Calculated properties

r2SCAN+rVV10 gives Sr-site-substituted SrTiO3 in the perovskite structure (4 Ca per 8 f.u.) (one quasi-random cell, stress-free, space group Pmm2) (remark: not checked against measurements) a maximum O displacement from the ideal position of 0.38 Å. r2SCAN+rVV10 gives perovskite BaTiO3 with 7 Ca for Ba in 8 formula units (one quasi-random cell, stress-free, space group Pm) (remark: not checked against measurements) a maximum O displacement from the ideal position of 0.43 Å. r2SCAN+rVV10 gives a perovskite BaTiO3 supercell of 8 formula units with 1 Ti replaced by Ca and 1 O removed (lowest arrangement found, stress-free, space group P1) (remark: not checked against measurements; a lower form of the perovskite cell exists; functionals give different space groups) a maximum O displacement from the ideal position of 0.59 Å. r2SCAN+rVV10 predicts that Ti-site-substituted SrTiO3 in the perovskite structure (1 Zr per 4 f.u.) (stress-free, space group P1) (remark: not checked against measurements; its symmetry isn't settled) has a maximum O displacement from the ideal position of 0.40 Å. r2SCAN+rVV10 predicts that Ti-site-substituted SrTiO3 in the perovskite structure (4 Zr per 8 f.u.) (one quasi-random cell, stress-free, space group Cc) (remark: not checked against measurements) has a maximum O displacement from the ideal position of 0.53 Å. r2SCAN+rVV10 predicts that a (111) superlattice of perovskite SrTiO3 and CaTiO3 (1 and 1 cation planes in turn, stress-free, space group Pmn21) (remark: not checked against measurements) has a maximum O displacement from the ideal position of 0.39 Å. r2SCAN+rVV10 predicts that perovskite SrHfO3 with 2 Sc for Hf and 1 O vacancy in 8 formula units (lowest arrangement found, stress-free, space group Pm) (remark: not checked against measurements) has a maximum O displacement from the ideal position of 0.45 Å. r2SCAN+rVV10 gives Ti-site-substituted CaTiO3 in the perovskite structure (4 Sn per 8 f.u.) (one quasi-random cell, stress-free, space group P1) (remark: not checked against measurements) a maximum O displacement from the ideal position of 0.66 Å. r2SCAN+rVV10 gives layered perovskite Sr3Ti2O7 (Ruddlesden-Popper type) with Ba occupying 4 of the Sr sites in every 2 formula units (lowest arrangement found, stress-free, space group Fmm2) (remark: not checked against measurements) a maximum O displacement from the ideal position of 0.12 Å. r2SCAN+rVV10 predicts that perovskite SrTiO3:Y,F (1 Y_Ti + 1 F_O per 4 f.u.) (lowest arrangement found, stress-free, space group P1) (remark: not checked against measurements) has a maximum O displacement from the ideal position of 0.67 Å and a maximum F displacement from the ideal position of 0.57 Å. r2SCAN+rVV10 gives anatase TiO2 with 1 La for Ti and 1 Ta for Ti in 8 formula units (lowest arrangement found, stress-free, space group P1) (remark: not checked against measurements) a maximum O displacement from the ideal position of 0.78 Å. r2SCAN+rVV10 predicts that a perovskite SrTiO3 supercell of 4 formula units with 1 Ti replaced by Mg and 1 O removed (lowest arrangement found, stress-free, space group Pm) (remark: not checked against measurements) has a maximum O displacement from the ideal position of 0.61 Å. r2SCAN+rVV10 predicts that Ti-site-substituted BaTiO3 in the perovskite structure (6 Sn per 8 f.u.) (one quasi-random cell, stress-free, space group P4mm) (remark: not checked against measurements) has a maximum O displacement from the ideal position of 0.09 Å. r2SCAN+rVV10 gives rutile TiO2 with 1 Ti replaced by Mg and 1 by W in a supercell of 8 formula units (lowest arrangement found, stress-free, space group P1) (remark: not checked against measurements) a maximum O displacement from the ideal position of 0.13 Å. r2SCAN+rVV10 predicts that Ba-site-substituted BaZrO3 in the perovskite structure (6 Ca per 8 f.u.) (one quasi-random cell, stress-free, space group P42mc) (remark: not checked against measurements) has a maximum O displacement from the ideal position of 0.62 Å. r2SCAN+rVV10 predicts that a perovskite SrTiO3 supercell of 4 formula units with 2 Ti replaced by Ga and 1 O removed (lowest arrangement found, stress-free, space group Amm2) (remark: not checked against measurements) has a maximum O displacement from the ideal position of 0.52 Å. r2SCAN+rVV10 gives Ti-site-substituted BaTiO3 in the perovskite structure (7 Hf per 8 f.u.) (one quasi-random cell, stress-free, space group Pm-3m) (remark: not checked against measurements) a maximum O displacement from the ideal position of 0.06 Å. r2SCAN+rVV10 predicts that an anatase TiO2 supercell of 8 formula units with 1 B and 1 Ta substituting for Ti (lowest arrangement found, stress-free, space group P1) (remark: not checked against measurements) has a maximum O displacement from the ideal position of 0.45 Å. r2SCAN+rVV10 gives Sr-site-substituted SrTiO3 in the perovskite structure (3 Ba per 4 f.u.) (lowest arrangement found, (111) film clamped to the lattice of SrRuO3, space group Pm) (remark: not checked against measurements; for one orientation of the dopants) a maximum O displacement from the ideal position of 0.04 Å. r2SCAN+rVV10 predicts that Sr-site-substituted SrTiO3 in the perovskite structure (1 Cd per 4 f.u.) (stress-free, space group Cm) (remark: not checked against measurements) has a maximum O displacement from the ideal position of 0.46 Å. r2SCAN+rVV10 predicts that an anatase TiO2 supercell of 16 formula units with 1 Al and 1 P substituting for Ti (lowest arrangement found, stress-free, space group P1) (remark: not checked against measurements) has a maximum O displacement from the ideal position of 0.63 Å. r2SCAN+rVV10 gives rutile TiO2 with 2 Ti replaced by Sc and 2 by Ta in a supercell of 8 formula units (lowest arrangement found, stress-free, space group Imma) (remark: not checked against measurements) a maximum O displacement from the ideal position of 0.09 Å. r2SCAN+rVV10 gives an anatase TiO2 supercell of 16 formula units with 1 Sr and 2 Ta substituting for Ti (lowest arrangement found, stress-free, space group C2) (remark: not checked against measurements) a maximum O displacement from the ideal position of 0.72 Å. r2SCAN+rVV10 predicts that rutile TiO2 with 1 Ti replaced by Y and 1 by Sb in a supercell of 8 formula units (lowest arrangement found, stress-free, space group C2/m) (remark: not checked against measurements) has a maximum O displacement from the ideal position of 0.25 Å.